Simulation summary

crystal	case	theory	remark	result
amorphous oxide with a metal composition of In:Ga:Zn = 2:1:3	Zn atom (bonded to 4 O; 3.78 Å from the defect) at an O vacancy holding one H (charge -1; as H on metal; the missing O was bonded to 2 In, 1 Ga and 1 Zn; nearest metals In at 2.0 Å, In at 2.2 Å, Zn at 2.5 Å, Ga at 3.0 Å and Zn at 3.1 Å)	r²SCAN	such values missed their lab check; a learned potential made the glass; metals trap two of the electrons, and in HSE06 such forms are almost never as stable as charge +1	QCC C_Q for Zn-67 19.5 MHz; η (EFG) 0.81
amorphous oxide with a metal composition of In:Ga:Zn = 1:3:2	Zn atom (bonded to 4 O; 3.19 Å from the defect) at an O vacancy holding one H (charge +1; as H on metal; the missing O was bonded to 2 In and 1 Ga; nearest metals In at 1.9 Å, In at 2.1 Å, Ga at 2.8 Å, Zn at 3.3 Å and Ga at 3.4 Å)	r²SCAN	such values missed their lab check; a learned potential made the glass	QCC C_Q for Zn-67 29.4 MHz; η (EFG) 0.69
amorphous Ga-Zn oxide (Ga:Zn = 1:2)	Zn atom (bonded to 4 O; 3.54 Å from the defect) at an O vacancy (charge +2; the missing O was bonded to 1 Ga and 2 Zn; nearest metals Zn at 2.0 Å, Ga at 2.0 Å, Zn at 2.2 Å, Ga at 3.2 Å and Zn at 3.2 Å)	HSE06 on r²SCAN geometries	such values missed their lab check; a learned potential made the glass; includes a lasting rearrangement of the glass; the sign means little, as η is near 1	QCC C_Q for Zn-67 -28.7 MHz
amorphous oxide with a metal composition of In:Ga:Zn = 2:1:2	Zn atom (bonded to 4 O; 3.66 Å from the defect) at an O vacancy holding one H (charge -1; as H on metal; the missing O was bonded to 3 In and 1 Zn; nearest metals In at 1.8 Å, In at 2.2 Å, Zn at 2.2 Å, In at 2.3 Å and Zn at 3.7 Å)	r²SCAN	such values missed their lab check; a learned potential made the glass; it may ionize in a larger cell; metals trap two of the electrons, and in HSE06 such forms are almost never as stable as charge +1	QCC C_Q for Zn-67 -18.2 MHz; η (EFG) 0.88
amorphous ternary oxide containing indium and zinc in a mole ratio of 1 to 2	Zn atom (bonded to 4 O; 2.37 Å from the defect) at interstitial H (charge -1; as a hydroxyl; nearest metals Zn at 2.4 Å, In at 2.5 Å, Zn at 2.6 Å, In at 2.7 Å and Zn at 2.7 Å)	HSE06 on r²SCAN geometries	such values missed their lab check; a learned potential made the glass; it may ionize in a larger cell; metals trap two of the electrons, and in HSE06 such forms are almost never as stable as charge +1	QCC C_Q for Zn-67 -12.4 MHz
amorphous oxide with a metal composition of In:Ga:Zn = 1:3:6	Zn atom (bonded to 4 O; 1.99 Å from the defect) at an O vacancy (charge 0; the missing O was bonded to 1 Ga and 3 Zn; nearest metals Zn at 1.5 Å, Ga at 1.6 Å, Zn at 2.0 Å, Zn at 2.7 Å and Zn at 3.5 Å)	r²SCAN	such values missed their lab check; a learned potential made the glass	QCC C_Q for Zn-67 -10.8 MHz; η (EFG) 0.25
amorphous In-Ga-Zn oxide (In:Ga:Zn = 2:1:1)	Zn atom (bonded to 4 O; 3.18 Å from the defect) at an O vacancy with one H 2.6 Å away (charge -1; as H on metal; the missing O was bonded to 2 In and 2 Zn; the metals nearest to the vacant site are Zn at 1.6 Å, In at 1.9 Å, In at 2.1 Å, Zn at 2.5 Å and Zn at 3.5 Å)	HSE06 on r²SCAN geometries	such values missed their lab check; a learned potential made the glass; metals trap two of the electrons, and in HSE06 such forms are almost never as stable as charge +1; the sign means little, as η is near 1	QCC C_Q for Zn-67 -21.0 MHz
amorphous ternary oxide containing gallium and zinc in a mole ratio of 1 to 1	Zn atom (bonded to 4 O; 3.87 Å from the defect) at an O vacancy (charge 0; the missing O was bonded to 1 Ga and 3 Zn; nearest metals Zn at 1.5 Å, Zn at 1.6 Å, Zn at 1.9 Å, Ga at 1.9 Å and Zn at 3.7 Å)	HSE06 on r²SCAN geometries	such values missed their lab check; a learned potential made the glass	QCC C_Q for Zn-67 -13.0 MHz
amorphous oxide with a metal composition of In:Ga:Zn = 5:1:6	Zn atom (neighbours O at 1.91, 1.95 and 2.00 Å; H at 1.71 Å; nearest metal Ga at 2.82 Å; 1.71 Å from the defect) at an O vacancy holding one H (charge -1; as H on metal; the missing O was bonded to 2 In and 2 Zn; nearest metals Zn at 1.8 Å, In at 1.9 Å, In at 1.9 Å, Zn at 2.5 Å and Zn at 3.1 Å)	HSE06 on r²SCAN geometries	such values missed their lab check; a learned potential made the glass; the structure isn't a minimum in HSE06; metals trap two of the electrons, and in HSE06 such forms are almost never as stable as charge +1; the sign means little, as η is near 1	QCC C_Q for Zn-67 -21.7 MHz; η (EFG) 0.86
amorphous In-Zn oxide (In:Zn = 1:5)	Zn atom (bonded to 4 O; 2.85 Å from the defect) at interstitial H (charge -1; as H on metal; nearest metals Zn at 1.7 Å, In at 1.9 Å, In at 2.8 Å, Zn at 2.8 Å and Zn at 2.9 Å)	LAK on r²SCAN geometries	such values missed their lab check; a learned potential made the glass; usually not the lowest form at this charge	QCC C_Q for Zn-67 -20.2 MHz
amorphous ternary oxide containing gallium and zinc in a mole ratio of 1 to 5	Zn atom (bonded to 5 O; 3.03 Å from the defect) at an O vacancy (charge +2; the missing O was bonded to 4 Zn; nearest metals Zn at 1.9 Å, Zn at 2.0 Å, Zn at 2.3 Å, Zn at 2.4 Å and Ga at 2.9 Å)	r²SCAN	such values missed their lab check; a learned potential made the glass	QCC C_Q for Zn-67 -19.8 MHz; η (EFG) 0.27
amorphous oxide with a metal composition of In:Ga:Zn = 1:1:4	Zn atom (bonded to 4 O; to 5 O without the defect; 2.41 Å from the defect) at interstitial H (charge +1; as a hydroxyl; nearest metals Zn at 2.4 Å, Zn at 2.5 Å, Zn at 2.5 Å, Zn at 2.7 Å and In at 3.2 Å)	LAK on r²SCAN geometries	such values missed their lab check; a learned potential made the glass	QCC C_Q for Zn-67 -21.2 MHz
amorphous ternary oxide containing gallium and zinc in a mole ratio of 2 to 1	Zn atom (bonded to 4 O at 1.90 to 2.04 Å), defect-free, melt-quenched sample 7	r²SCAN	such values missed their lab check; a learned potential made the glass	QCC C_Q for Zn-67 24.8 MHz; η (EFG) 0.06
amorphous oxide with a metal composition of In:Ga:Zn = 3:2:1	Zn atom (bonded to 4 O; 2.84 Å from the defect) at an O vacancy holding two H (charge +2; as one H on metal and a hydroxyl; the missing O was bonded to 2 In and 1 Ga; nearest metals In at 2.0 Å, In at 2.1 Å, Ga at 2.8 Å, Ga at 3.0 Å and Ga at 3.4 Å)	LAK on r²SCAN geometries	such values missed their lab check; a learned potential made the glass; the sign means little, as η is near 1	QCC C_Q for Zn-67 22.9 MHz
InGaZnO4 (amorphous, low density, 4.75 g/cm³)	Zn atom (bonded to 3 O and 1 H; to 4 O without the defect; 1.90 Å from the defect) at an O vacancy holding two H (charge 0; as two H on metals; the missing O was bonded to 1 In and 3 Zn; nearest metals Zn at 1.8 Å, In at 1.9 Å, Zn at 2.0 Å, Zn at 3.2 Å and Zn at 3.2 Å)	HSE06 on r²SCAN geometries	such values missed their lab check; a learned potential made the glass; includes a lasting rearrangement of the glass	QCC C_Q for Zn-67 -43.8 MHz
amorphous ternary oxide containing indium and zinc in a mole ratio of 1 to 3	Zn atom (bonded to 4 O; 3.66 Å from the defect) (the lower in coupling of 2 such) at interstitial H (charge +1; as a hydroxyl; nearest metals Zn at 2.3 Å, Zn at 2.4 Å, Zn at 2.5 Å, Zn at 2.8 Å and In at 3.3 Å)	r²SCAN	such values missed their lab check; a learned potential made the glass; includes a lasting rearrangement of the glass	QCC C_Q for Zn-67 -26.6 MHz; η (EFG) 0.40
amorphous oxide with a metal composition of In:Ga:Zn = 10:1:1	Zn atom (bonded to 4 O at 1.93 to 2.19 Å), defect-free, melt-quenched sample 7	HSE06 on r²SCAN geometries	such values missed their lab check; a learned potential made the glass	QCC C_Q for Zn-67 26.6 MHz
amorphous oxide with a metal composition of In:Ga:Zn = 1:2:1	Zn atom (bonded to 4 O; 3.34 Å from the defect) at an O vacancy holding two H (charge +2; as one H on metal and a hydroxyl; the missing O was bonded to 1 In, 1 Ga and 1 Zn; nearest metals Zn at 1.9 Å, Ga at 2.1 Å, In at 2.9 Å, Ga at 3.3 Å and Ga at 3.3 Å)	LAK on r²SCAN geometries	such values missed their lab check; a learned potential made the glass	QCC C_Q for Zn-67 -30.5 MHz
amorphous oxide with a metal composition of In:Ga:Zn = 5:1:3	Zn atom (bonded to 4 O at 1.97 to 2.04 Å), defect-free, melt-quenched sample 5	r²SCAN	such values missed their lab check; a learned potential made the glass; the sign means little, as η is near 1	QCC C_Q for Zn-67 9.6 MHz; η (EFG) 0.98
amorphous ternary oxide containing indium and zinc in a mole ratio of 2 to 1	Zn atom (bonded to 4 O; 3.85 Å from the defect) at an O vacancy (charge 0; the missing O was bonded to 4 In; nearest metals In at 1.7 Å, In at 2.4 Å, In at 2.5 Å, In at 2.8 Å and Zn at 3.7 Å)	HSE06 on r²SCAN geometries	such values missed their lab check; a learned potential made the glass; includes a lasting rearrangement of the glass	QCC C_Q for Zn-67 -15.0 MHz
amorphous ternary oxide containing gallium and zinc in a mole ratio of 5 to 1	Zn atom (bonded to 4 O; 3.66 Å from the defect) at an O vacancy holding two H (charge 0; as two H on metals; the missing O was bonded to 2 Ga and 1 Zn; nearest metals Ga at 1.7 Å, Ga at 1.9 Å, Zn at 2.0 Å, Ga at 3.0 Å and Ga at 3.2 Å)	LAK on r²SCAN geometries	such values missed their lab check; a learned potential made the glass; the sign means little, as η is near 1	QCC C_Q for Zn-67 -14.0 MHz
amorphous oxide with a metal composition of In:Ga:Zn = 4:2:3	Zn atom (bonded to 4 O; to 5 O without the defect; 3.50 Å from the defect) at an O vacancy with one H 2.8 Å away (charge -1; as H on metal; the missing O was bonded to 3 In; the metals nearest to the vacant site are In at 1.9 Å, In at 2.0 Å, In at 2.5 Å, In at 3.1 Å and In at 3.2 Å)	LAK on r²SCAN geometries	such values missed their lab check; a learned potential made the glass; metals trap two of the electrons, and in HSE06 such forms are almost never as stable as charge +1; the sign means little, as η is near 1	QCC C_Q for Zn-67 -13.8 MHz
amorphous oxide with a metal composition of In:Ga:Zn = 3:1:2	Zn atom (bonded to 4 O and 1 H; to 4 O without the defect; 1.90 Å from the defect) at two interstitial H from a split H2 (charge 0; as one H on metal and a hydroxyl; the metals nearest to either H are Zn at 1.6 Å, Zn at 1.9 Å, Ga at 2.3 Å, Zn at 2.5 Å and In at 2.7 Å)	r²SCAN	such values missed their lab check; a learned potential made the glass; includes a lasting rearrangement of the glass	QCC C_Q for Zn-67 -28.5 MHz; η (EFG) 0.29
amorphous ternary oxide containing indium and zinc in a mole ratio of 1 to 1	Zn atom (bonded to 4 O; 3.92 Å from the defect) at an O vacancy holding one H (charge +1; as H on metal; the missing O was bonded to 3 In; nearest metals In at 1.9 Å, In at 2.3 Å, In at 2.6 Å, Zn at 3.3 Å and Zn at 3.3 Å)	HSE06 on r²SCAN geometries	such values missed their lab check; a learned potential made the glass; includes a lasting rearrangement of the glass	QCC C_Q for Zn-67 35.2 MHz
amorphous oxide with a metal composition of In:Ga:Zn = 2:3:1	Zn atom (bonded to 4 O; to 5 O without the defect; 3.74 Å from the defect) at interstitial H (charge -1; as a hydroxyl; nearest metals In at 2.6 Å, Ga at 2.8 Å, In at 2.9 Å, Ga at 3.0 Å and In at 3.1 Å)	LAK on r²SCAN geometries	such values missed their lab check; a learned potential made the glass; metals trap two of the electrons, and in HSE06 such forms are almost never as stable as charge +1; includes a lasting rearrangement of the glass	QCC C_Q for Zn-67 36.5 MHz
amorphous oxide with a metal composition of In:Ga:Zn = 1:1:2	Zn atom (bonded to 4 O; 2.95 Å from the defect) at an O vacancy (charge +2; the missing O was bonded to 2 In and 2 Zn; nearest metals Zn at 2.3 Å, In at 2.3 Å, In at 2.4 Å, Zn at 2.9 Å and Zn at 3.2 Å)	HSE06 on r²SCAN geometries	such values missed their lab check; a learned potential made the glass; includes a lasting rearrangement of the glass	QCC C_Q for Zn-67 -32.7 MHz
amorphous oxide with a metal composition of In:Ga:Zn = 3:1:1	Zn atom (bonded to 4 O; 2.23 Å from the defect) at an O vacancy holding one H (charge +1; as H on metal; the missing O was bonded to 3 In and 1 Zn; nearest metals In at 2.1 Å, In at 2.2 Å, Zn at 2.2 Å, In at 2.4 Å and Ga at 2.9 Å)	r²SCAN	such values missed their lab check; a learned potential made the glass	QCC C_Q for Zn-67 -25.2 MHz; η (EFG) 0.88